At the GGA-PBEsol level, rhombohedral ZnCoAsBr (R3m, No. 160) shows an average DOS within approximately ±0.2 eV of the Fermi level of 0.355 states/eV per atom and a mean carrier speed at the Fermi energy of 3.577 10⁵ m/s. At the GGA-PBEsol level, WSiC2 (R3m) shows an average DOS within approximately ±0.2 eV of the Fermi level of 0.395 states/eV per atom and a mean carrier speed at the Fermi energy of 3.427 10⁵ m/s. According to GGA-PBE, In3AlSb3As (Pm) (+3.6% uniaxial strain along [010], other dimensions held) has a mean NN distance of 2.753 Å, a minimum first-shell coordination distance d$_{min}$ of As of 2.678 Å and a distance from As to its farthest first-shell neighbor of 2.762 Å. According to PBE+U, GdAg₃Br₆ (R3̄) has a largest single-site spin moment (m$_{max}$) of 6.860 Bohr magnetons. At the GGA-PBEsol level, a 2D form of MoVSeTe$_{3}$ shows a formation energy of -0.36 eV atom⁻¹. According to EAM (force field), tetragonal Al$_{3}$Co (P4/mmm, No. 123) has a second-order elastic constant C$_{11}$ of 65.35 GPa, a second-order elastic constant C$_{12}$ of 87.41 GPa, a second-order elastic constant C$_{13}$ of 68.67 GPa, a second-order elastic constant C$_{33}$ of 152.3 GPa and a second-order elastic constant C$_{44}$ of 32.89 GPa. At the GGA-PBEsol level, orthorhombic ZnMg$_{3}$O$_{4}$ (Pmmm, No. 47) shows a distance from Zn to its farthest first-shell neighbor of 2.138 Å. At the PBE+D3(BJ) level, beta-tin nitride shows an arithmetic mean of the Voigt and Reuss shear moduli of 28.72 GPa, a Young's modulus (Voigt–Reuss–Hill average) of 79.04 GPa, a second-order elastic constant C$_{11}$ of 133.7 GPa, a second-order elastic constant C$_{12}$ of 110.1 GPa, a second-order elastic constant C$_{13}$ of 57.57 GPa and a second-order elastic constant C$_{33}$ of 245.7 GPa. In the lab, Sn3N4 (γ, spinel, Fd-3m) shows a shear modulus of 64 GPa (nanoindentation). According to GGA-PBE, ZrNbTi2O8 (C222) (remark: doubtful) has an average DOS within approximately ±0.4 eV of the Fermi level of 0.351 states/eV per atom and a spin polarization P close to the Fermi level of 40.15 %. According to GGA-PBE, cubic PtSi (platinum silicide) (P2$_{1}$3, No. 198) has a computed electronic band gap of 0.00 eV. As measured, PtSi (B31, Pnma) has a band gap of 0 eV (a metal, no gap). According to GFN1-xTB (tight binding), rhombohedral AlInPAs (R3m, No. 160) (same cell size and shape as InGaPAs) (remark: without LO-TO splitting) has a maximum zone-center phonon frequency (no LO-TO splitting) of 355 1/cm. At the GGA-PBEsol level, tetragonal GeSi$_{3}$ (P$\bar{4}$m2, No. 115) shows a compression modulus of 88 GPa. According to rev-vdW-DF2, hexagonal La$_{2}$BeSb$_{2}$Te (P$\bar{6}$m2, No. 187) (at a pressure of 3 GPa) has an atomic volume of 35.4 Å3/atom. At the LDA level, CdCl2-type nickel(II) iodide (remark: not the ground state) shows a minimum optical phonon frequency ω$_{min}$ at the Γ point (imaginary modes negative) of 78.30 1/cm. According to GGA-PBEsol, Cs2AuBiBr6 (P4/mmm) (at 2 GPa) has an atomic volume of 33.5 Å3/atom. At the GGA-PBEsol level, trigonal Al$_{2}$Cu$_{9}$Ru (P$\bar{3}$m1, No. 164) (at a pressure of 7.5 GPa) shows an average DOS within approximately ±0.4 eV of the Fermi level of 0.460 states/eV per atom. At the GGA-PBE level, rhombohedral Al$_{2}$GaIn$_{4}$P$_{7}$ (R3m, No. 160) (ε_[11$\bar{2}$0] = -1.5%, uniaxial) shows a hole eff. mass (directional harmonic avg.) of 0.202 m_e, a strain energy per atom of 1.703 meV atom⁻¹ and a uniaxial normal stress (compression negative) of -1.501 GPa. At the r²SCAN level, forsterite (magnesium orthosilicate) (Pnma, No. 62) (ε_[100] = +0.8%, uniaxial) shows a hole eff. mass (directional harmonic avg.) of 2.183 m_e, a strain energy per atom of 0.293 meV atom⁻¹ and a uniaxial normal stress (compression negative) of 1.425 GPa. At the r2SCAN+D3(BJ) level, orthorhombic NaO (sodium peroxide) (Immm, No. 71) (biaxial ε$_{∥}$ = -1.2%, (010) plane) shows an electron effective mass of 0.74 m_e. According to LDA, VTiGe2 (Amm2) (on the lattice of HfTiGe2) has an average DOS within approximately ±0.2 eV of the Fermi level of 0.878 states/eV per atom and a mean carrier speed at the Fermi energy of 2.521 10⁵ m/s. According to GGA-PBE, orthorhombic In$_{3}$B$_{5}$C (Amm2, No. 38) has a computed electronic band gap of 0.00 eV. According to GGA-PBE, PdPtTe2 (Pmmm) (-1.5% uniaxial strain along [001]) has an average DOS within approximately ±0.2 eV of the Fermi level of 0.155 states/eV per atom, a mean carrier speed at the Fermi energy of 6.094 10⁵ m/s, a strain energy per atom of 1.382 meV atom⁻¹ and a uniaxial normal stress (compression negative) of -1.005 GPa. At the GFN1-xTB (tight binding) level, cubic GaP (gallium phosphide) (F$\bar{4}$3m, No. 216) (same cell size and shape as InP) shows a compression modulus of 30 GPa. Measurements on unstrained GaP (zincblende, F-43m) find a bulk modulus of 88 GPa. According to r²SCAN, tetragonal Fe (iron) (I4/mmm, No. 139) (biaxial ε$_{∥}$ = -1%, (001) plane) has an average DOS within approximately ±0.4 eV of the Fermi level of 1.044 states/eV per atom, a largest single-site spin moment (m$_{max}$) of 2.390 Bohr magnetons, a strain energy per atom of 1.092 meV atom⁻¹ and an average of the two in-plane principal stresses (tension taken as positive) of -2.243 GPa. In the lab, unstrained Fe (γ, Fm-3m) shows an ordered moment of 0.7 μB (for Fe, neutron diffraction). According to GGA-PBE, MgYAuPb (F-43m) has an atomic volume of 23.7 Å3/atom. At the GGA-PBEsol level, HfZr2SiO8 (Amm2) shows a computed direct gap E$_{g}$,dir of 3.544 eV. According to LDA, cubic SnAg$_{2}$Br$_{6}$ (Fm$\bar{3}$m, No. 225) has a minimum optical phonon frequency ω$_{min}$ at the Γ point (imaginary modes negative) of -110.1 1/cm. At the MACE-MPA-0 (machine-learned potential) level, WC-type CrC (P-6m2) (-3% biaxial strain in the (0001) plane) shows an atomic volume of 7.8 Å3/atom. According to PET-OMat-S (machine-learned potential), tetragonal MnZrSr$_{2}$O$_{6}$ (P4/mmm, No. 123) (remark: not the ground state) has a compression modulus of 139 GPa. At the GGA-PBEsol level, trigonal Zn$_{6}$SeTe$_{5}$ (P3m1, No. 156) (ε_[1$\bar{1}$00] = +2%, uniaxial) shows an electron effective mass of 0.11 m_e. According to GGA-PBE, tetragonal Ge$_{3}$Si (P$\bar{4}$m2, No. 115) (remark: without LO-TO splitting) has a maximum zone-center phonon frequency (no LO-TO splitting) of 382 1/cm. At the GGA-PBEsol level, Ga2Al2SbAs3 (Amm2) shows an atomic volume of 24.2 Å3/atom.